{"compound": "Si at the Σ13 (431)[-111] symmetric tilt grain boundary in bcc W", "system": "one solute atom per 1.02 nm²", "method": "r2SCAN", "remark": "only its sign was checked against measurements", "ΔW_sep per solute atom (Rice-Wang), solute at the most stable site of either fracture surface, negative for embrittlement [eV]": -1.05, "change in work of separation per area, solute in the most favourable surface site on either side of the fracture [J/m2]": -0.16}
{"compound": "Hf at the Cu(111)/TaN(0001) coincidence interface with N-terminated WC-type TaN", "system": "one solute atom per 0.66 nm², with TaN strained -0.6% and -0.6% to fit a 4:3 surface-cell match at 30° rotation", "method": "RPBE", "remark": "the same calculation in r2SCAN missed its lab check; an idealized interface, with no sites tried inside the TaN; may depend strongly on the coverage; the two sides sheared, so it depends on the coverage; the fracture surfaces are metastable", "Rice-Wang strengthening energy per solute atom (positive = strengthening, negative = embrittling), solute remaining on the Cu surface [eV]": 3.22}
{"compound": "Co-for-Ni substitution at the Σ5 (210)[001] symmetric tilt grain boundary in NiAl of CsCl type", "system": "one impurity atom per 0.73 nm²", "method": "RPBE", "remark": "not checked against measurements", "ΔW_sep per solute atom (Rice-Wang), solute at the most stable site of either fracture surface, negative for embrittlement [eV]": 0.05}
{"compound": "interstitial B at the coincidence interface of Si-terminated CoSi2(111) with N-terminated WC-type TaN(0001)", "system": "one solute atom per 0.86 nm², matched at 7:12 surface cells, rotated by 10.9°, TaN strained by -2.2% and -2.2%", "method": "PBEsol", "remark": "the same calculation in r2SCAN missed its lab check; an idealized interface, with no sites tried inside the TaN; it's nearly two separate defects in one place; a lower structure may exist; the clean interface may be only metastable; on the faces it's nearly two separate defects; the conductor would break within itself first; the fracture surfaces are metastable", "change in Griffith work of interfacial separation per solute atom (Rice-Wang, negative if embrittling), solute on the CoSi2 fracture surface [eV]": 0.54}
{"compound": "argon at the coincidence boundary joining the (110) planes of molybdenum and body-centred cubic tantalum", "system": "area per solute 0.63 nm², surface cell ratio 9:8, relative rotation 19.5°, residual Ta strain 1.1% / 1.1%", "method": "r2SCAN", "remark": "this method missed its lab check; an idealized interface, with no sites tried inside the Ta; an atom of the conductor has entered the other material", "Rice-Wang strengthening energy per solute atom (positive = strengthening, negative = embrittling), solute remaining on the Mo surface [eV]": -8.29, "change in work of separation per unit area (solute on the Mo fracture surface) [J/m2]": -2.10}
{"compound": "nickel at the Σ3 (110) twist boundary in body-centered cubic molybdenum", "system": "one impurity atom per 0.84 nm²", "method": "RPBE", "remark": "only its sign in r2SCAN was checked against measurements", "ΔW_sep per solute atom (Rice-Wang), solute at the most stable site of either fracture surface, negative for embrittlement [eV]": -0.40}
{"compound": "Rh at the coincidence interface of Cu(111) with β-Si3N4(0001)", "system": "one solute atom per 0.50 nm², matched at 9:1 surface cells, rotated by 0°, Si3N4 strained by -0.3% and -0.3%", "method": "PBEsol", "remark": "the same calculation in r2SCAN missed its lab check; an idealized interface, with no sites tried inside the Si3N4; the conductor would break within itself first; the fracture surfaces are metastable; includes a transfer of charge that parted faces wouldn't have", "change in Griffith work of interfacial separation per solute atom (Rice-Wang, negative if embrittling), solute on the Si3N4 fracture surface [eV]": 1.07}
{"compound": "Ni substituting for Sc at the Σ5 (310)[001] symmetric tilt grain boundary in L12 Al3Sc", "system": "one solute atom per 1.06 nm²", "method": "RPBE", "remark": "not checked against measurements", "Rice-Wang ΔW_sep per solute, no solute migration to a better surface site after cleavage (< 0 embrittling) [eV]": 0.64}
{"compound": "F-doped (10-13)[1-210] symmetric tilt GB in hcp Ru", "system": "one impurity atom per 0.67 nm²", "method": "r2SCAN", "remark": "only its sign was checked against measurements; the host has moments that may be an artifact", "Rice-Wang ΔW_sep per solute, no solute migration to a better surface site after cleavage (< 0 embrittling) [eV]": -2.94, "change in the Griffith work of interfacial separation due to the solute (solute left at the site where cleavage finds it) [J/m2]": -0.71}
{"compound": "Zr at the coincidence interface of Ir(111) with Ti-terminated TiN(111)", "system": "one solute atom per 1.02 nm², matched at 16:13 surface cells, rotated by 13.9°, TiN strained by 0.8% and 0.8%", "method": "RPBE", "remark": "the same calculation in r2SCAN missed its lab check; an idealized interface, with no sites tried inside the TiN; the conductor would break within itself first", "Rice-Wang strengthening energy per solute atom (positive = strengthening, negative = embrittling), solute remaining on the Ir surface [eV]": -0.53}
{"compound": "P at the Σ13 (320)[001] symmetric tilt grain boundary in fcc Cu", "system": "one solute atom per 0.69 nm²", "method": "PBEsol", "remark": "only its sign in r2SCAN was checked against measurements", "ΔW_sep per solute atom (Rice-Wang), solute at the most stable site of either fracture surface, negative for embrittlement [eV]": -0.64}
{"compound": "Pd at the Rh Σ3 (112)[1-10] symmetric tilt GB (fcc)", "system": "one impurity atom per 0.71 nm²", "method": "RPBE", "remark": "only its sign in r2SCAN was checked against measurements", "ΔW_sep per solute atom (Rice-Wang), solute at the most stable site of either fracture surface, negative for embrittlement [eV]": -0.50}